r2SCAN gives LaMgNi2 in Pnma a mean atomic volume of 19 Å^3/atom.